{"formula": "Hf₂SnS₄Se₂", "sg": "No. 156", "xc": "HSE12s", "calculated bandgap energy [eV]": 1.30}
{"formula": "Al₅N₃PAs", "sg": "No. 160", "case": "P = 15 GPa", "xc": "HSE06", "calculated bandgap energy [eV]": 0.00}